O1 Te1 Zr1 [P4/nmm] by DFT-r2SCAN (remark: without LO-TO splitting) → highest optical phonon frequency at Γ 546 cm^-1
Ag1 Hg2 In1 S4 [I-42m], under uniaxial strain of +3% in the [001] direction by DFT-PBEsol → atomic volume 24.7 Å^3/atom
Ga1 N3 Sc2 [Immm], -1.2% (001) biaxial strain by B3LYP → calculated band gap Eg 2.30 eV
Cl1 N3 Si1 [P2_1/m] by WC (remark: doubtful: it includes the strain energy of another functional's geometry) → formation energy from the elements 0.20 eV/atom
Al2InGa2As5 [Cm] by DFT-HSE06 → atomic volume 23.9 Å^3/atom
Te1 Ti5 [Cmmm], at p = 8 GPa by DFT-PBEsol → lowest zone-centre optic mode frequency (negative when imaginary) -80.70 cm^-1
LuSbI6 [C2] by HSE06+D3(BJ) → compression modulus 15 GPa
K2FeGeTe4 [I-42m], -0.5% uniaxial strain along [001] by DFT-HSE06 (remark: doubtful: the cell isn't fully relaxed) → total magnetic moment per atom 0.50 μB/atom
C2 Mo1 V2 [R-3m] by DFT-r2SCAN (remark: without LO-TO splitting) → highest optical phonon frequency at Γ 640 cm^-1
CaZnAgGa [F-43m], on the lattice of CaMgAgGa by DFT-r2SCAN → mean nearest-neighbour (NN) spacing 3.019 Å, ⟨d⟩ from the Zn site to its 8 NNs 3.019 Å
Au4 Cu1 [I4/mmm] by HSE12 → calculated band gap Eg 0.00 eV
Sc4SnN2S [P-6m2] by AM05 → atomic volume 15.3 Å^3/atom
Cl6 K1 Rb1 Sn1 [P3m1] by SOGGA (remark: doubtful) → hole effective mass (harmonic mean over directions) 1.615 m₀
ordered GaSb0.75P0.25 [P-43m], under uniaxial strain of -4.5% in the [111] direction by CHGNet 0.3.0 (machine-learned potential) → E(ε) − E(0) 5.880 meV/atom, uniaxial normal stress (compression negative) -1.550 GPa
As1 B5 N2 P2 [Imm2] by DFT (LDA) → atomic volume 9.2 Å^3/atom
H1 I1 O1 Sr1 [P6_3mc] by DFT-PBEsol → elastic constant C13 16.28 GPa, elastic constant C33 63.57 GPa, elastic constant C44 7.96 GPa, νH 0.324, speed of sound (longitudinal, polycrystalline) 3.435 km/s, aggregate shear-wave velocity VS 1.754 km/s
YSc4GaN6 [P-3m1] by DFT-PBEsol → elastic constant C44 113.2 GPa, νH 0.249, speed of sound (longitudinal, polycrystalline) 8.467 km/s, aggregate shear-wave velocity VS 4.895 km/s, elastic-constant Debye temperature TD 718.9 K
C4 Cr1 Nb3 [Pm-3m] by DFT (LDA) → formation energy from the elements -0.36 eV/atom
L21 Fe2GaV, biaxially strained by -2.25% in the (001) plane, cell otherwise fixed by DFT-r2SCAN → density of states within about 0.2 eV of the Fermi energy 0.037 states/eV per atom, mean in-plane stress σ∥ (positive = tensile) -14.62 GPa
F6 Ge1 Ni1 [R-3] by PBEsol+DMFT → calculated band gap Eg 6.46 eV
CaMgYWO6 [Cm] by DFT-r2SCAN → density of states within about 0.2 eV of the Fermi energy 0.433 states/eV per atom
montroydite (mercury oxide) by rVV10 → formation energy from the elements -0.41 eV/atom; vs experimental value: formation enthalpy = -90.83 kJ/mol (montroydite (red, orthorhombic), 298.15 K)
Al2 Ru1 Y1 [Cmcm] by DFT-r2SCAN → atomic volume 18.9 Å^3/atom
ordered Ge0.2Si0.8C [I-4] by DFT-PBEsol → hole effective mass (harmonic mean over directions) 0.469 m₀, Hill shear modulus 179.0 GPa, modulus of elasticity (Hill average) 420.1 GPa, elastic constant C11 416.6 GPa, elastic constant C12 93.51 GPa